First-principles data

In6NP4As (P3m1, #156), neutral missing P atom (site 1 of 4), calculated in a cell of 36 atoms; PBEsol (remark: doubtful); total spin moment ms of the cell: 0.107 μB; maximum local spin moment: 0.010 μB
ordered PtSe1.5Te0.5 (C2/m, #12), substitutional Sb on the Pt site (next to 5 Se and 1 Te), 1/12 substitution; MACE-MPA-0 (machine-learned potential) (remark: doubtful: it includes the strain energy of another functional's geometry); substitution energy E_sub: 0.71 eV